Relaxed structures from a DFT study of Ni(CH3C(O)CHC(CH2)O)(acac) adsorbed on Al-terminated Ni2Al3(10-11)

They can include metastable forms and reference structures, such as a clean host or a free molecule. Learned potentials proposed many of the starting structures, and made any amorphous part.

A slab (Al96C10H13Ni49O4), relaxed in rev-vdW-DF2 with the first 80 atoms held:
172
Lattice="14.4624 0 0 -5.5086 13.3723 0 0 0 27.5" pbc="T T F"
Al 3.022 0.398 6
Al 11.372 2.069 6
Al 5.26 3.741 6
Al -0.852 5.412 6
Al 7.498 7.084 6
Al 1.386 8.755 6
Al 9.737 10.427 6
Al 3.625 12.099 6
Al 5.679 1.039 6.108
Al 8.526 1.554 6.054
Al -0.432 2.711 6.108
Al 2.414 3.226 6.054
Al 7.918 4.382 6.108
Al 10.764 4.897 6.054
Al 1.806 6.054 6.108
Al 4.652 6.569 6.054
Al 10.156 7.725 6.108
Al -1.46 8.24 6.054
Al 4.044 9.397 6.108
Al 6.891 9.912 6.054
Al -2.068 11.068 6.108
Al 0.779 11.583 6.054
Al 6.283 12.74 6.108
Al -5.333 13.255 6.054
Ni 1.365 1.507 7.418
Ni 9.716 3.178 7.418
Ni 3.604 4.85 7.418
Ni -2.508 6.521 7.418
Ni 5.842 8.193 7.418
Ni -0.27 9.864 7.418
Ni 8.081 11.536 7.418
Ni 1.969 13.207 7.418
Ni 10.133 0.478 7.528
Ni 4.022 2.149 7.528
Ni 12.372 3.821 7.528
Ni 6.26 5.492 7.528
Ni 0.148 7.164 7.528
Ni 8.498 8.835 7.528
Ni 2.386 10.507 7.528
Ni -3.725 12.178 7.528
Al 5.819 0.945 8.839
Al -0.292 2.617 8.839
Al 8.058 4.288 8.839
Al 1.946 5.96 8.839
Al 10.296 7.631 8.839
Al 4.184 9.303 8.839
Al -1.928 10.974 8.839
Al 6.423 12.646 8.839
Al 2.973 0.43 8.892
Al 8.477 1.587 8.946
Al 11.324 2.102 8.892
Al 2.365 3.258 8.946
Al 5.212 3.773 8.892
Al 10.716 4.929 8.946
Al -0.9 5.445 8.892
Al 4.604 6.601 8.946
Al 7.45 7.116 8.892
Al -1.508 8.273 8.946
Al 1.338 8.788 8.892
Al 6.843 9.944 8.946
Al 9.689 10.459 8.892
Al 0.73 11.616 8.946
Al 3.577 12.131 8.892
Al -5.381 13.287 8.946
Ni 10.275 0.383 10.257
Ni 4.163 2.054 10.257
Ni 12.514 3.726 10.257
Ni 6.402 5.397 10.257
Ni 0.29 7.069 10.257
Ni 8.64 8.74 10.257
Ni 2.529 10.412 10.257
Ni -3.583 12.083 10.257
Ni 12.932 1.025 10.366
Ni 6.82 2.696 10.366
Ni 0.708 4.368 10.366
Ni 9.058 6.04 10.366
Ni 2.946 7.711 10.366
Ni -3.166 9.383 10.366
Ni 5.185 11.054 10.366
Ni -0.927 12.726 10.366
Al 8.603 1.501 11.634
Al 10.84 4.837 11.642
Al -1.385 8.192 11.643
Al 6.959 9.855 11.636
Al 0.865 11.531 11.639
Al -5.252 13.207 11.646
Al 5.779 0.971 11.723
Al -0.321 2.642 11.742
Al 2.515 3.18 11.71
Al 8.016 4.317 11.723
Al -0.958 5.484 11.725
Al 4.727 6.5 11.701
Al 10.266 7.653 11.702
Al 1.283 8.823 11.737
Al -1.961 10.994 11.704
Al 6.383 12.672 11.749
Al 2.928 0.456 11.758
Al 11.279 2.123 11.752
Al 5.163 3.806 11.765
Al 1.905 5.986 11.764
Al 7.408 7.148 11.757
Al 4.134 9.334 11.766
Al 9.651 10.481 11.778
Al 3.543 12.166 11.757
Ni 13.122 0.911 13.235
Ni 6.998 2.576 13.181
Ni 9.629 3.228 13.244
Ni 0.857 4.246 13.246
Ni 9.244 5.91 13.186
Ni -2.618 6.59 13.232
Ni 3.102 7.624 13.235
Ni -2.986 9.264 13.217
Ni -0.37 9.937 13.23
Ni 5.376 10.917 13.243
Ni -0.735 12.6 13.178
Ni 1.891 13.258 13.246
Ni 1.315 1.592 13.278
Ni 3.51 4.905 13.269
Ni 5.749 8.218 13.266
Ni 8.016 11.59 13.275
Al 3.106 0.461 14.445
Al 8.767 1.384 14.424
Al 11.36 2.041 14.431
Al 11.036 4.707 14.431
Al -0.874 5.416 14.38
Al 7.468 6.984 14.446
Al 10.045 7.775 14.446
Al -1.177 8.057 14.419
Al 1.387 8.769 14.405
Al 7.221 9.668 14.37
Al 1.055 11.398 14.43
Al 3.645 12.091 14.441
Al -5.011 13.081 14.406
Al 5.674 1.043 14.508
Al 5.3 3.703 14.45
Al 7.9 4.386 14.504
Al 9.776 10.43 14.495
Al -2.125 11.143 14.457
Al 6.249 12.763 14.523
Al -0.472 2.712 14.59
Al 1.804 6.036 14.618
Al 4.806 6.511 14.637
Al 2.49 3.094 14.737
Al 4.07 9.411 14.659
Ni 3.771 4.736 15.791
O -0.01 2.546 16.318
O 1.535 5.91 16.443
O 4.297 6.738 16.466
O 2.627 3.285 16.671
H 5.513 9.02 16.792
C 4.418 9.081 16.751
C 3.742 7.837 16.954
H 4.005 9.929 17.307
C 1.5 6.803 17.406
C -0.096 2.546 17.603
H -0.615 6.915 17.627
C 2.463 7.778 17.592
H 12.694 1.236 17.84
H 12.287 2.954 17.84
C 2.274 3.252 17.925
C 13.032 2.222 18.199
C 0.272 6.734 18.26
H 2.235 8.579 18.297
C 1.016 2.854 18.394
H 4.284 3.21 18.652
H 0.168 5.714 18.664
H 3.501 4.795 18.756
C 3.331 3.712 18.885
H 0.289 7.458 19.083
H 13.051 2.227 19.296
H 0.88 2.833 19.475
H 3.056 3.522 19.929

A slab (Al96C10H13Ni49O4), relaxed in rev-vdW-DF2 with the first 80 atoms held:
172
Lattice="14.4624 0 0 -5.5086 13.3723 0 0 0 27.5" pbc="T T F"
Al 3.022 0.398 6
Al 11.372 2.069 6
Al 5.26 3.741 6
Al -0.852 5.412 6
Al 7.498 7.084 6
Al 1.386 8.755 6
Al 9.737 10.427 6
Al 3.625 12.099 6
Al 5.679 1.039 6.107
Al 8.526 1.554 6.054
Al -0.432 2.711 6.107
Al 2.414 3.226 6.054
Al 7.918 4.382 6.107
Al 10.764 4.897 6.054
Al 1.806 6.054 6.107
Al 4.652 6.569 6.054
Al 10.156 7.725 6.107
Al -1.46 8.24 6.054
Al 4.044 9.397 6.107
Al 6.891 9.912 6.054
Al -2.068 11.068 6.107
Al 0.779 11.583 6.054
Al 6.283 12.74 6.107
Al -5.333 13.255 6.054
Ni 1.365 1.507 7.418
Ni 9.716 3.178 7.418
Ni 3.604 4.85 7.418
Ni -2.508 6.521 7.418
Ni 5.842 8.193 7.418
Ni -0.27 9.864 7.418
Ni 8.081 11.536 7.418
Ni 1.969 13.207 7.418
Ni 10.133 0.478 7.528
Ni 4.022 2.149 7.528
Ni 12.372 3.821 7.528
Ni 6.26 5.492 7.528
Ni 0.148 7.164 7.528
Ni 8.498 8.835 7.528
Ni 2.386 10.507 7.528
Ni -3.725 12.178 7.528
Al 5.819 0.945 8.839
Al -0.292 2.617 8.839
Al 8.058 4.288 8.839
Al 1.946 5.96 8.839
Al 10.296 7.631 8.839
Al 4.184 9.303 8.839
Al -1.928 10.974 8.839
Al 6.423 12.646 8.839
Al 2.973 0.43 8.892
Al 8.477 1.587 8.946
Al 11.324 2.102 8.892
Al 2.365 3.258 8.946
Al 5.212 3.773 8.892
Al 10.716 4.929 8.946
Al -0.9 5.445 8.892
Al 4.604 6.601 8.946
Al 7.45 7.116 8.892
Al -1.508 8.273 8.946
Al 1.338 8.788 8.892
Al 6.843 9.944 8.946
Al 9.689 10.459 8.892
Al 0.73 11.616 8.946
Al 3.577 12.131 8.892
Al -5.381 13.287 8.946
Ni 10.275 0.383 10.257
Ni 4.163 2.054 10.257
Ni 12.514 3.726 10.257
Ni 6.402 5.397 10.257
Ni 0.29 7.069 10.257
Ni 8.64 8.74 10.257
Ni 2.529 10.412 10.257
Ni -3.583 12.083 10.257
Ni 12.932 1.025 10.366
Ni 6.82 2.696 10.366
Ni 0.708 4.368 10.366
Ni 9.058 6.04 10.366
Ni 2.946 7.711 10.366
Ni -3.166 9.383 10.366
Ni 5.185 11.054 10.366
Ni -0.927 12.726 10.366
Al 8.603 1.489 11.636
Al 10.854 4.843 11.644
Al 4.732 6.505 11.647
Al -1.371 8.19 11.629
Al 5.792 0.957 11.711
Al -0.311 2.643 11.705
Al 2.51 3.157 11.694
Al 8.044 4.307 11.702
Al 1.94 5.966 11.698
Al 10.261 7.645 11.721
Al 4.148 9.329 11.734
Al 6.984 9.86 11.658
Al -1.939 10.978 11.693
Al 0.885 11.515 11.704
Al 6.408 12.644 11.7
Al -5.237 13.218 11.657
Al 11.27 2.136 11.763
Al 5.172 3.799 11.792
Al -0.93 5.474 11.765
Al 7.416 7.139 11.771
Al 1.307 8.794 11.751
Al 9.666 10.495 11.843
Al 3.543 12.166 11.759
Al 2.934 0.443 11.868
Ni 13.026 0.939 13.135
Ni 7.011 2.59 13.141
Ni 0.882 4.277 13.198
Ni 9.234 5.915 13.194
Ni 3.145 7.61 13.177
Ni -3.004 9.246 13.173
Ni -0.26 9.921 13.232
Ni 5.335 10.932 13.173
Ni -0.808 12.606 13.166
Ni 1.281 1.628 13.257
Ni 9.623 3.231 13.273
Ni 3.483 4.895 13.298
Ni -2.573 6.566 13.257
Ni 5.784 8.223 13.282
Ni 7.994 11.593 13.309
Ni 1.864 13.216 13.291
Al 5.68 1.061 14.436
Al 8.795 1.324 14.392
Al 11.009 4.729 14.428
Al 1.698 6.191 14.417
Al 4.909 6.356 14.43
Al -1.094 8.047 14.358
Al 1.516 8.916 14.437
Al -1.976 10.935 14.408
Al 3.511 11.942 14.444
Al 6.138 12.784 14.448
Al -5.269 13.253 14.411
Al 11.37 2.071 14.49
Al -0.488 2.733 14.46
Al 5.222 3.673 14.495
Al 7.816 4.421 14.455
Al -0.849 5.38 14.465
Al 7.549 7.093 14.481
Al 10.157 7.722 14.5
Al 7.094 9.784 14.464
Al 4.099 9.366 14.551
Al 3.016 0.414 14.73
Al 2.513 3.119 14.69
Al 9.725 10.337 14.665
Al 0.758 11.597 14.787
O -3.958 12.823 15.551
Ni 4.35 2.09 15.982
C -3.878 11.49 16.226
C -2.4 11.182 16.415
O 3.788 0.07 16.572
O 2.528 3.088 16.575
C -1.389 12.179 16.69
H -2.201 10.187 16.837
C 0.021 11.818 16.792
H 0.941 5.211 17.144
H 0.196 10.842 17.267
H 8.742 11.823 17.337
H 0.614 12.614 17.263
C -4.66 11.588 17.524
O 5.257 2.633 17.619
C 2.434 3.777 17.689
H 0.299 3.712 17.821
C 1.115 4.446 17.923
H 9.843 10.625 18.057
H -4.234 12.37 18.178
C 4.772 3.324 18.559
C 3.456 3.88 18.616
H 1.061 4.925 18.908
H 3.223 4.454 19.513
H 6.198 4.584 19.537
C 5.698 3.617 19.715
H 6.472 2.843 19.776
H 5.158 3.692 20.668

A slab (Al96C10H13Ni49O4), relaxed in rev-vdW-DF2 with the first 80 atoms held:
172
Lattice="14.4624 0 0 -5.5086 13.3723 0 0 0 27.5" pbc="T T F"
Al 3.022 0.398 6
Al 11.372 2.069 6
Al 5.26 3.741 6
Al -0.852 5.412 6
Al 7.498 7.084 6
Al 1.386 8.755 6
Al 9.737 10.427 6
Al 3.625 12.099 6
Al 5.679 1.039 6.108
Al 8.526 1.554 6.054
Al -0.432 2.711 6.108
Al 2.414 3.226 6.054
Al 7.918 4.382 6.108
Al 10.764 4.897 6.054
Al 1.806 6.054 6.108
Al 4.652 6.569 6.054
Al 10.156 7.725 6.108
Al -1.46 8.24 6.054
Al 4.044 9.397 6.108
Al 6.891 9.912 6.054
Al -2.068 11.068 6.108
Al 0.779 11.583 6.054
Al 6.283 12.74 6.108
Al -5.333 13.255 6.054
Ni 1.365 1.507 7.418
Ni 9.716 3.178 7.418
Ni 3.604 4.85 7.418
Ni -2.508 6.521 7.418
Ni 5.842 8.193 7.418
Ni -0.27 9.864 7.418
Ni 8.081 11.536 7.418
Ni 1.969 13.207 7.418
Ni 10.133 0.478 7.528
Ni 4.022 2.149 7.528
Ni 12.372 3.821 7.528
Ni 6.26 5.492 7.528
Ni 0.148 7.164 7.528
Ni 8.498 8.835 7.528
Ni 2.386 10.507 7.528
Ni -3.725 12.178 7.528
Al 5.819 0.945 8.839
Al -0.292 2.617 8.839
Al 8.058 4.288 8.839
Al 1.946 5.96 8.839
Al 10.296 7.631 8.839
Al 4.184 9.303 8.839
Al -1.928 10.974 8.839
Al 6.423 12.646 8.839
Al 2.973 0.43 8.892
Al 8.477 1.587 8.946
Al 11.324 2.102 8.892
Al 2.365 3.258 8.946
Al 5.212 3.773 8.892
Al 10.716 4.929 8.946
Al -0.9 5.445 8.892
Al 4.604 6.601 8.946
Al 7.45 7.116 8.892
Al -1.508 8.273 8.946
Al 1.338 8.788 8.892
Al 6.843 9.944 8.946
Al 9.689 10.459 8.892
Al 0.73 11.616 8.946
Al 3.577 12.131 8.892
Al -5.381 13.287 8.946
Ni 10.275 0.383 10.257
Ni 4.163 2.054 10.257
Ni 12.514 3.726 10.257
Ni 6.402 5.397 10.257
Ni 0.29 7.069 10.257
Ni 8.64 8.74 10.257
Ni 2.529 10.412 10.257
Ni -3.583 12.083 10.257
Ni 12.932 1.025 10.366
Ni 6.82 2.696 10.366
Ni 0.708 4.368 10.366
Ni 9.058 6.04 10.366
Ni 2.946 7.711 10.366
Ni -3.166 9.383 10.366
Ni 5.185 11.054 10.366
Ni -0.927 12.726 10.366
Al 8.613 1.504 11.645
Al 2.505 3.199 11.643
Al 10.839 4.849 11.624
Al 6.962 9.85 11.645
Al 2.92 0.488 11.739
Al 5.804 0.963 11.714
Al -0.31 2.64 11.71
Al 4.747 6.5 11.663
Al 7.413 7.141 11.732
Al -1.377 8.193 11.693
Al 4.141 9.343 11.746
Al 9.623 10.495 11.739
Al -1.983 11 11.749
Al 0.849 11.513 11.69
Al 6.398 12.651 11.711
Al -5.256 13.207 11.658
Al 11.302 2.121 11.793
Al 5.184 3.784 11.774
Al 8.024 4.316 11.752
Al -0.958 5.457 11.76
Al 1.882 5.981 11.758
Al 10.25 7.664 11.751
Al 1.272 8.825 11.777
Al 3.549 12.165 11.787
Ni 3.071 7.611 13.033
Ni 13.105 0.905 13.228
Ni 7.035 2.568 13.228
Ni 0.93 4.264 13.24
Ni 9.275 5.904 13.222
Ni -2.576 6.611 13.238
Ni 5.781 8.222 13.191
Ni -3.046 9.278 13.211
Ni -0.812 12.657 13.17
Ni 1.258 1.592 13.259
Ni 9.666 3.21 13.291
Ni 3.583 4.923 13.261
Ni -0.398 9.928 13.263
Ni 5.369 10.87 13.262
Ni 7.967 11.598 13.251
Ni 1.881 13.241 13.287
Al 11.206 4.68 14.338
Al 2.995 0.413 14.417
Al 8.867 1.265 14.405
Al -0.546 2.857 14.438
Al 2.739 3.054 14.399
Al -0.665 5.621 14.416
Al 7.481 7.003 14.394
Al 7.194 9.664 14.414
Al 9.727 10.432 14.412
Al 6.126 12.77 14.445
Al -5.074 13.073 14.438
Al 5.582 1.118 14.458
Al 11.402 2.035 14.522
Al 5.354 3.833 14.47
Al 7.956 4.386 14.536
Al 1.395 8.783 14.527
Al 0.885 11.525 14.532
Al 3.534 11.818 14.472
Al 4.822 6.523 14.569
Al 10.128 7.696 14.631
Al -1.362 8.169 14.62
Al -2.067 11.095 14.612
Al 1.994 6.066 14.663
Al 4.066 9.133 14.65
Ni -0.188 10.013 15.841
O 4.126 7.603 15.946
C 2.824 7.001 16.4
O -1.788 8.511 16.41
O -1.979 11.367 16.46
C 1.821 8.098 16.617
C 10.555 7.513 16.721
H 0.794 7.707 16.701
H 11.029 6.524 16.764
C -3.01 8.611 16.908
H 3.824 5.295 17.317
H 9.619 7.575 17.285
C 1.946 9.291 17.41
O 0.992 10.142 17.41
C -2.822 11.058 17.423
C 3.128 6.107 17.589
C -3.42 9.815 17.555
H -3.582 13.021 17.761
H 4.05 9.084 17.871
H 2.196 5.644 17.95
C 3.16 9.615 18.234
H 3.332 10.7 18.247
H 10.218 9.729 18.263
C -3.144 12.191 18.343
H 3.578 6.672 18.425
H -2.208 12.572 18.782
H -3.831 11.9 19.145
H 2.977 9.289 19.273
